Simulation summary

[DFT (PBEsol)] NaKInGaF₆ (space group F4̄3m) (remark: doubtful: the cell and its end members may not have kept one structure): enthalpy of mixing ΔH_mix from the Fm3̄m end members NaIn₂GaF₆ and NaK₂GaF₆ = -0.850 meV atom⁻¹